{"compound": "Si(110) with a monolayer of H in on-top sites (one per top-layer Si)", "system": "one impact of a neutral 25 eV Ar atom, polar angle 0°, aim 0.1 Å from highest Si, trajectory clearing H at 1.2 Å above the top by 0.91 Å and Si at the top by 0.10 Å, T_slab = 0 K, depth origin at the host's highest atom, positive downward", "method": "r2SCAN molecular dynamics", "remark": "one trajectory, not a mean", "depth of the impinging particle after 58.4 fs of simulation time [Å]": -0.92, "depth of the impinging particle after 92 fs of simulation time [Å]": -1.07, "depth of the impinging particle after 153.1 fs of simulation time [Å]": -1.50, "depth of the impinging particle after 189.8 fs of simulation time [Å]": -1.82, "depth of the impinging particle after 227.1 fs of simulation time [Å]": -2.29, "depth of the impinging particle after 292.1 fs of simulation time [Å]": -3.42}
{"compound": "CH3-functionalized amorphous SiO2 (4.1 Si-CH3 per nm²)", "system": "one impact of a neutral 35 eV Ar atom, impact along the surface normal, b = 0.98 Å relative to H 1.2 Å above the top and b = 1.54 Å relative to H 1.4 Å above the top, slab at 0 K, depths from the host's highest atom, sign negative above it", "method": "r2SCAN molecular dynamics", "remark": "one trajectory, not a mean; a learned potential made the glass", "depth of the impinging particle after 36.3 fs of simulation time [Å]": -0.08, "depth of the impinging particle after 40.5 fs of simulation time [Å]": 0.26, "depth of the impinging particle after 91.6 fs of simulation time [Å]": 3.21, "depth of the impinging particle after 221.8 fs of simulation time [Å]": 3.59, "depth of the impinging particle after 327.3 fs of simulation time [Å]": 0.68, "depth of the impinging particle after 485.2 fs of simulation time [Å]": -2.74}